Mn3ReO6 in P2_1/c, #14; TASK (remark: not the ground state; doubtful: the cells may be in different spin or electronic states, so their differences needn't come from the stated change); computed band gap: 0.00 eV